Computed values

With DFT-r2SCAN, we obtain for Pd5Pt4Si4 in I4/m an electric field gradient V_zz at Si of 2.98 ×10²¹ V/m² and a quadrupole asymmetry parameter for silicon of 0.30. With DFT-r2SCAN, we obtain for Ti5NbRh4 in P4/mmm an electric field gradient V_zz at Nb of 9.34 ×10²¹ V/m², a quadrupole asymmetry parameter for niobium of 0.00, a magnitude of e²qQ/h at the Nb site of 72.3 MHz and a max. NQR freq. (Nb) of 12.0 MHz. With r²SCAN+rVV10, we obtain for LiTlSnBr6 in P-31c an electric field gradient V_zz at Sn of -0.28 ×10²¹ V/m², a quadrupole asymmetry parameter for tin of 0.00, an electric field gradient V_zz at Br of 37.6 ×10²¹ V/m², a quadrupole asymmetry parameter for bromine of 0.26, a magnitude of e²qQ/h at the Br site of 281 MHz and a max. NQR freq. (Br) of 142 MHz. With r²SCAN+rVV10, we obtain for As2 Ba2 O1 Sr2 in I4/mmm an electric field gradient V_zz at Ba of -3.45 ×10²¹ V/m², a quadrupole asymmetry parameter for barium of 0.00, a magnitude of e²qQ/h at the Ba site of 19.7 MHz, a max. NQR freq. (Ba) of 9.85 MHz, an electric field gradient V_zz at Sr of -12.1 ×10²¹ V/m² and a quadrupole asymmetry parameter for strontium of 0.00.